{"formula": "tetragonal TiNiPt6", "sg": "P4/mmm", "xc": "r²SCAN with spin–orbit coupling", "MAE per unit volume [MJ/m³]": -0.79, "magneto-crystalline anisotropy energy E_MCA [meV per magnetic atom]": -0.58}
{"formula": "orthorhombic CoPt5", "sg": "Amm2", "xc": "r²SCAN with spin–orbit coupling", "MAE per unit volume [MJ/m³]": 0.91, "magneto-crystalline anisotropy energy E_MCA [meV per magnetic atom]": 0.51}
{"formula": "tetragonal CaMnZnP", "sg": "P4/nmm", "xc": "r²SCAN with spin–orbit coupling", "MAE per unit volume [MJ/m³]": 0.18}
{"formula": "Ge2VSe4", "sg": "R-3m", "xc": "r²SCAN with spin–orbit coupling", "MAE per unit volume [MJ/m³]": 0.11, "magneto-crystalline anisotropy energy E_MCA [meV per magnetic atom]": 0.10}
{"formula": "hexagonal Hf2Co12Si7", "sg": "P-6", "xc": "r²SCAN with spin–orbit coupling", "MAE per unit volume [MJ/m³]": -0.23, "magneto-crystalline anisotropy energy E_MCA [meV per magnetic atom]": -0.059}
{"formula": "monoclinic Cd2Fe3O8", "sg": "C2", "xc": "r²SCAN with spin–orbit coupling", "MAE per unit volume [MJ/m³]": 1.20, "magneto-crystalline anisotropy energy E_MCA [meV per magnetic atom]": 0.38}
{"formula": "trigonal GdYCBr2", "sg": "P3m1", "xc": "r²SCAN with spin–orbit coupling", "MAE per unit volume [MJ/m³]": -0.47, "magneto-crystalline anisotropy energy E_MCA [meV per magnetic atom]": -0.35}
{"formula": "cubic ZrFeCoSn", "sg": "F-43m", "xc": "r²SCAN with spin–orbit coupling", "MAE per unit volume [MJ/m³]": -0.36, "magneto-crystalline anisotropy energy E_MCA [meV per magnetic atom]": -0.071}
{"formula": "Nb2Co7", "sg": "Fmmm", "xc": "r²SCAN with spin–orbit coupling", "MAE per unit volume [MJ/m³]": 0.93, "magneto-crystalline anisotropy energy E_MCA [meV per magnetic atom]": 0.091, "magnetic anisotropy field HK [T]": 2.2, "dimensionless magnetic hardness (κ)": 1.04, "upper limit of the energy product [kJ/m³]": 217}
{"formula": "tetragonal VFe2Ni", "sg": "P4/mmm", "xc": "r²SCAN with spin–orbit coupling", "MAE per unit volume [MJ/m³]": 0.69, "magneto-crystalline anisotropy energy E_MCA [meV per magnetic atom]": 0.067, "magnetic anisotropy field HK [T]": 2.4, "dimensionless magnetic hardness (κ)": 1.30, "upper limit of the energy product [kJ/m³]": 102}
{"formula": "tetragonal InCrAsO6", "sg": "P42nm", "xc": "r²SCAN with spin–orbit coupling", "MAE per unit volume [MJ/m³]": 0.040, "magneto-crystalline anisotropy energy E_MCA [meV per magnetic atom]": 0.023}
{"formula": "tetragonal Cr3CoNi12", "sg": "P4/mmm", "xc": "r²SCAN with spin–orbit coupling", "MAE per unit volume [MJ/m³]": 0.13, "magneto-crystalline anisotropy energy E_MCA [meV per magnetic atom]": 0.016}
{"formula": "tetragonal Hf3Mn2Fe", "sg": "P4/mmm", "xc": "r²SCAN with spin–orbit coupling", "MAE per unit volume [MJ/m³]": 5.20, "magneto-crystalline anisotropy energy E_MCA [meV per magnetic atom]": 1.1}
{"formula": "tetragonal CaNbVIr2", "sg": "I-4m2", "xc": "r²SCAN with spin–orbit coupling", "MAE per unit volume [MJ/m³]": 0.82, "magneto-crystalline anisotropy energy E_MCA [meV per magnetic atom]": 0.50}
{"formula": "tetragonal ScCoBN", "sg": "P4/nmm", "xc": "r²SCAN with spin–orbit coupling", "MAE per unit volume [MJ/m³]": -0.0055, "magneto-crystalline anisotropy energy E_MCA [meV per magnetic atom]": -0.0014}
{"formula": "La2CoIr", "sg": "Amm2", "xc": "r²SCAN with spin–orbit coupling", "MAE per unit volume [MJ/m³]": 0.052, "magneto-crystalline anisotropy energy E_MCA [meV per magnetic atom]": 0.032}
{"formula": "tetragonal Sc2VAuN", "sg": "P4/mmm", "xc": "r²SCAN with spin–orbit coupling", "MAE per unit volume [MJ/m³]": 0.16, "magneto-crystalline anisotropy energy E_MCA [meV per magnetic atom]": 0.079}
{"formula": "M-type GdTaO4", "sg": "C2/c", "xc": "r²SCAN with spin–orbit coupling", "MAE per unit volume [MJ/m³]": 0.062, "magneto-crystalline anisotropy energy E_MCA [meV per magnetic atom]": 0.030}
{"formula": "monoclinic VSb2F8", "sg": "C2/c", "xc": "r²SCAN with spin–orbit coupling", "MAE per unit volume [MJ/m³]": 0.011, "magneto-crystalline anisotropy energy E_MCA [meV per magnetic atom]": 0.013}
{"formula": "tetragonal Ca2MnNi4Ge3", "sg": "P-4m2", "xc": "r²SCAN with spin–orbit coupling", "MAE per unit volume [MJ/m³]": 0.038, "magneto-crystalline anisotropy energy E_MCA [meV per magnetic atom]": 0.038}
{"formula": "orthorhombic HfFe6Ga6", "sg": "Immm", "xc": "r²SCAN with spin–orbit coupling", "MAE per unit volume [MJ/m³]": 0.44, "magneto-crystalline anisotropy energy E_MCA [meV per magnetic atom]": 0.083, "magnetic anisotropy field HK [T]": 1.2, "dimensionless magnetic hardness (κ)": 0.83, "upper limit of the energy product [kJ/m³]": 160}
{"formula": "tetragonal Hf2Co5ZnB2", "sg": "P4/mbm", "xc": "r²SCAN with spin–orbit coupling", "MAE per unit volume [MJ/m³]": 0.33, "magneto-crystalline anisotropy energy E_MCA [meV per magnetic atom]": 0.058}
{"formula": "tetragonal HfTiMn2", "sg": "P4/mmm", "xc": "r²SCAN with spin–orbit coupling", "MAE per unit volume [MJ/m³]": 0.37, "magneto-crystalline anisotropy energy E_MCA [meV per magnetic atom]": 0.075}
{"formula": "tetragonal Fe3Ni4Al", "sg": "I4/mmm", "xc": "r²SCAN with spin–orbit coupling", "MAE per unit volume [MJ/m³]": -0.58, "magneto-crystalline anisotropy energy E_MCA [meV per magnetic atom]": -0.047}